Simulation summary

Within LAK on r2SCAN geometries, a Zn atom (bonded to 4 O; 3.81 Å from the defect) at interstitial H (charge -1; as H on metal; nearest metals Zn at 1.6 Å, In at 2.5 Å, Zn at 2.7 Å, Zn at 3.0 Å and In at 3.1 Å) in amorphous InGaZnO4 of low density (4.75 g/cm³) (remark: such values missed their lab check; a learned potential made the glass; usually not the lowest form at this charge; includes a lasting rearrangement of the glass) is found to have a ⁶⁷Zn C_Q of -17.8 MHz.